First-principles data

Q: What does B3LYP-D4/C-PCM with no outer waters give for aqueous [Hg(C2H7NO)(OH)]⁺ (distorted T-shaped, singlet, ligand bound by 1 alcohol OH and 1 amine N, protonated at coordinated alcohol O; ligand, in any protonation state: ethanolamine)?
A: The bond length from Hg to the ligand's amine N is 2.103 Å, the bond length from Hg to the ligand's alcohol OH is 2.727 Å and the bond length from Hg to hydroxide is 1.998 Å.